## Cd(HF2)2 [Fddd]
HSE06 results
calculated VBM–CBM gap: 7.14 eV